trigonal ordered CuGa0.5Al0.5O2 (No. 164) / GGA-PBEsol / mean electron effective mass: 0.54 m_e
rock-salt CsF (No. 225), at 2 GPa / r2SCAN+rVV10 / mean electron effective mass: 0.56 m_e
cubic Cs2AgYF6 (No. 225), on the lattice of Cs2NaYF6 / DFT-LDA / mean electron effective mass: 0.45 m_e
monoclinic Al3P2As (No. 9) / GGA-PBEsol (remark: doubtful) / mean electron effective mass: 0.32 m_e
tetragonal ordered Cd0.5Zn0.5SnO2 (No. 99) / r2SCAN+rVV10 / mean electron effective mass: 0.38 m_e
ordered MoS1.5Se0.5, ultrathin sheet, -0.75% uniaxial strain along a shortest lattice vector / r²SCAN / mean electron effective mass: 0.47 m_e
monoclinic ordered ZnGeAs0.5P1.5 (No. 5), at 3 GPa / GGA-PBE / mean electron effective mass: 0.23 m_e
brookite TiO2, -1% uniaxial strain along [001] / GFN1-xTB (tight binding) (remark: doubtful) / mean electron effective mass: 2.79 m_e; vs measured: unstrained TiO2 (anatase, I41/amd): electron mass 1 m_e (single crystal)
cubic GeC7 (No. 215), +1% biaxial strain in the (001) plane, other dimensions held / r²SCAN / mean electron effective mass: 0.41 m_e
rhombohedral InAlO3 (No. 161) / GGA-PBE / mean electron effective mass: 0.27 m_e
monoclinic ordered YTa0.5Nb0.5O4 (No. 5), +2% biaxial strain in the (001) plane, other dimensions held / GGA-PBEsol (remark: doubtful) / mean electron effective mass: 3.36 m_e
orthorhombic SnCP2H5I3 (No. 38) / LAK / mean electron effective mass: 0.33 m_e
LuAgF4 (R-3m) / GGA-PBE / mean electron effective mass: 0.56 m_e
monoclinic MgZn2O3 (No. 8), +1% uniaxial strain along [010] / GGA-PBE / mean electron effective mass: 0.22 m_e
monoclinic Ge2SnN4 (No. 6) / r²SCAN / mean electron effective mass: 0.20 m_e
trigonal ordered In0.5Sc0.5N (No. 156) / SCAN / mean electron effective mass: 0.21 m_e
alpha-GaAsO4 (No. 152), +2% biaxial strain in the (0001) plane, other dimensions held / GGA-PBE / mean electron effective mass: 0.45 m_e
Ba2LaAg5S6 (C2/m), +1.2% biaxial strain in the (001) plane / GGA-PBEsol / mean electron effective mass: 0.55 m_e
lonsdaleite Si, +0.8% uniaxial strain along [0001] / GGA-PBEsol / mean electron effective mass: 0.27 m_e; vs measured: unstrained Si (phase not stated): electron mass 0.19 m_e (lowest value of the anisotropic mass)
BaAl2B2O7 (R32), +3% biaxial strain in the (0001) plane / revPBE+D3 / mean electron effective mass: 0.55 m_e
rhombohedral InScZnO4 (No. 160), +3% uniaxial strain along [1-100], other dimensions held / GGA-PBEsol / mean electron effective mass: 0.25 m_e
Y3GaAl2N6 (P3m1) / GGA-PBEsol / mean electron effective mass: 0.25 m_e
orthorhombic Cs2S3 (No. 36) / r2SCAN+rVV10 / mean electron effective mass: 0.65 m_e
orthorhombic GeSc2SeTe3 (No. 44), -1.2% biaxial strain in the (001) plane / GGA-PBE (remark: doubtful: the gap is so narrow that the bands may be inverted) / mean electron effective mass: 0.44 m_e